First-principles data

With r2SCAN, we obtain for Hᵢ⁰ in Sc₅Ir₃ (#2) (32-atom cell) a near-Fermi-level density of states (DOS, window half-width ≈ 0.4 eV) of 0.655 states/eV per atom.
With HSE06, we obtain for Co_Ru in Ru₂PtGa₃ (#123) (1 in 8) a near-Fermi-level density of states (DOS, window half-width ≈ 0.4 eV) of 0.228 states/eV per atom.
Calculations on a neutral La interstitial in La3Te2S (P-3m1) (24-atom cell) with LDA yield a near-Fermi-level density of states (DOS, window half-width ≈ 0.4 eV) of 0.661 states/eV per atom.
With HSE06, we obtain for NbIr (Pmma) a near-Fermi-level density of states (DOS, window half-width ≈ 0.4 eV) of 0.709 states/eV per atom.
With r2SCAN, we obtain for Na₆FeS₄ (#186) (remark: doubtful: the run may have ended in a false, metastable or unconverged electronic or spin state) a near-Fermi-level density of states (DOS, window half-width ≈ 0.4 eV) of 0.254 states/eV per atom and a spin polarisation in the vicinity of the Fermi level of -99.99 %.
Calculations on Fe_Mn (site 1 of 2) in Mn₂CoNi (#119) (1 in 16) with PBEsol (remark: doubtful) yield a near-Fermi-level density of states (DOS, window half-width ≈ 0.4 eV) of 1.067 states/eV per atom, a spin polarisation in the vicinity of the Fermi level of -18.01 %, a net spin magnetic moment per cell of 10.14 μB and a largest local spin magnetic moment μ_spin of 2.418 μB.
With MS0, we obtain for Sb_Ni in HfNi₂Si₂ (#139) (1 in 10) a near-Fermi-level density of states (DOS, window half-width ≈ 0.4 eV) of 0.367 states/eV per atom.
With r2SCAN, we obtain for Hf₄NiGe (#97) a near-Fermi-level density of states (DOS, window half-width ≈ 0.4 eV) of 0.999 states/eV per atom and a mixing energy relative to Hf₂Ge and Hf₂Ni in the I4/mcm structure of 49.38 meV per atom.
Calculations on D022 VAl₃ (#139) with OFR2 yield a near-Fermi-level density of states (DOS, window half-width ≈ 0.4 eV) of 0.271 states/eV per atom.
Calculations on a neutral Al-on-Hf antisite (site 2 of 5) in MgHf12Al3 (P4/mmm) (32-atom cell) with r2SCAN yield a near-Fermi-level density of states (DOS, window half-width ≈ 0.4 eV) of 0.769 states/eV per atom.
With rev-vdW-DF2, we obtain for hexagonal GaTe a near-Fermi-level density of states (DOS, window half-width ≈ 0.4 eV) of 0.040 states/eV per atom.
With BEEF-vdW, we obtain for Cd_Cu (next to 4 Au, 4 Cu and 4 Zn) in Au₂Cu₃Zn₃ (#47) (1 in 12) (remark: doubtful) a near-Fermi-level density of states (DOS, window half-width ≈ 0.4 eV) of 0.258 states/eV per atom.